Simulation summary

Formula & Symmetry & Method & Formation energy [eV atom⁻¹] \\
\hline
hafnium platinum selenide (HfPt2Se6) & C2/m, #12 & rev-vdW-DF2 & -0.6 \\
Fe4B3 & C2/c & MACE-MPA-0 (machine-learned potential) & -0.3 \\